First-principles data

Calculations on the reaction MoOCl4 → MoCl4* + O* on clean Rh(111) (0.99 nm² cell) with RPBE//r2SCAN+rVV10 (remark: r2SCAN+rVV10 missed its lab check on barriers; a lower path may exist; its electronic state is in doubt; r2SCAN+rVV10's magnetism here may be an artefact) yield a TS energy relative to separated reactants of -0.30 eV.